{"compound": "rhombohedral Li3OF", "space_group": "R-3m", "method": "r²SCAN", "magnetization M [μB per atom]": 0.00}
{"compound": "monoclinic Li3ZnAlS4", "space_group": "P2_1", "method": "r²SCAN", "ε_elec from r2SCAN": 4.15}